Calculated properties

Compound & Space group & System & Theory & Remark & Result \\
\hline
antiperovskite La3InN & Pm-3m & biaxial ε_∥ = +4.5%, (001) plane & AM05 & without LO-TO splitting & ω_max(Γ) 351 cm^-1 \\
Pd3Au2In2 intermetallic & C2/m & - & PET-OMat-S (machine-learned potential) & - & formation energy from the elements -0.38 eV atom⁻¹ \\
Be2Zn3Se3Te2 & Cm & - & GGA-PBEsol & - & calculated electronic band gap 1.66 eV \\
Nb7Co6 μ phase & - & uniaxial [11-20] strain of +1.5%, laterally clamped & r2SCAN meta-GGA & - & DOS near E_F (about ±0.4 eV) 1.022 states/eV per atom; total energy per atom referenced to zero strain 3.257 meV/atom; uniaxial stress σ (positive in tension) 5.490 GPa \\
lanthanum manganese iridium arsenide (La2MnIr4As3) & P-4m2 & - & SevenNet-l3i5 (machine-learned potential) & not the ground state & modulus of rigidity (Hill average) 35.35 GPa; E_Hill 97.20 GPa; elastic stiffness c11 168.9 GPa; elastic stiffness c12 103.3 GPa; elastic stiffness c13 110.8 GPa; elastic stiffness c33 177.5 GPa \\
Cd2Zn4SSe5 & Cm & - & r2SCANh & - & calculated minimum vertical band gap 2.053 eV \\
CrRh2Pb intermetallic & I4/mmm & ε_biax = +2% in the (001) plane, all other strains zero & GGA-PBEsol & - & net magnetization 0.00 μB/atom \\
BaY2N2 & I4/mmm & - & r2SCAN meta-GGA & - & atomic volume 22.6 Å^3/atom \\
O1-NiO2 & P-3m1 & -1.5% uniaxial strain along [0001] & r2SCAN+D3(BJ) & - & calculated electronic band gap 1.27 eV \\
hafnium zinc carbide (Hf2ZnC) & Cmcm & - & PET-OMAD-S (machine-learned potential) & - & wavenumber of the lowest-lying optical phonon at the Brillouin zone centre (negative if imaginary) 85.91 cm^-1 \\
MoPt2-type VNi2 & - & ε_biax = +3.6% in the (001) plane, all other strains zero & GGA-PBEsol & - & DOS near E_F (about ±0.2 eV) 0.967 states/eV per atom; avg. Fermi velocity v_F 3.180 10⁵ m/s; total energy per atom referenced to zero strain 45.11 meV/atom; half-trace of the in-plane stress tensor (compression negative) 16.56 GPa \\
bismuth lead tantalum oxide (BiPb2TaO6) & I4/m & - & r2SCAN meta-GGA & - & atomic volume 15.0 Å^3/atom \\